[PBEsol] Mn₂C (Pnnm), magnetic moments in a 90° spiral: calculated bandgap energy = 0.00 eV